* BaPaBeAs<sub>3</sub> (P2<sub>1</sub>/m): r2SCAN+rVV10 ΔE<sub>hull</sub> 34 meV atom⁻¹, E<sub>coh</sub> 4.71 eV/atom, crystallographic density D<sub>x</sub> 6.22 g/cm3, formation enthalpy with spin-orbit coupling -1.029 eV/atom
* TiTa2Rh9 (P4/mmm): r2SCAN meta-GGA cell volume per atom 14.3 Å3/atom
* BaZn<sub>2</sub>In (R3m): r2SCAN meta-GGA (ρλ)_max (worst transport axis) 30.9 ×10⁻¹⁶ Ω m²
* Cs2RbCr2Br7 (I4/mmm): r2SCAN+U+rVV10 N_3d(E<sub>F</sub>) of Cr in states/(eV·Cr atom) 0.74, N_4p(E<sub>F</sub>) of Br in states/(eV·Br atom) 0.073
* LiAgMn<sub>2</sub>Br<sub>6</sub> (R3): r2SCAN+U+rVV10 m<sub>h</sub> (∥ ab) 3.7 m0, c-axis hole effective mass 3.7 m0
* Y<sub>2</sub>SnS (R3m): r2SCAN meta-GGA real part of the dielectric constant at a wavelength of 633 nm -1.4, imaginary permittivity ε″ at 633 nm 18
* SrCo2Fe(PO4)3 (Imma): r2SCAN+U average Bader volume of Sr 18.0 Å^3, average Bader volume of Co 9.2 Å^3, average Bader volume of Fe 7.5 Å^3, average Bader volume of P 2.8 Å^3, average Bader volume of O 14.3 Å^3
* SrAg2 (P6/mmm): r2SCAN meta-GGA N_4d(E<sub>F</sub>) of Sr in states/(eV·Sr atom) 0.45, N_4d(E<sub>F</sub>) of Ag in states/(eV·Ag atom) 0.025
* Sr<sub>2</sub>PdPt<sub>3</sub>Al<sub>4</sub> (P-4m2): r2SCAN meta-GGA cell volume per atom 19.8 Å3/atom
* C<sub>12</sub>H<sub>17</sub>Cl<sub>2</sub>N<sub>2</sub>O<sub>3</sub>Re (P1): r2SCAN+rVV10 hole eff. mass (10° from [111]) 16 m0
* Nb<sub>2</sub>RhAu<sub>2</sub> (Immm): r2SCAN meta-GGA total DOS at the Fermi energy calculated with SOC 0.63 per eV per atom
* HgIF (P2<sub>1</sub>/m): r2SCAN+rVV10 average Bader volume of Hg 21.6 Å^3, average Bader volume of I 41.9 Å^3, average Bader volume of F 13.1 Å^3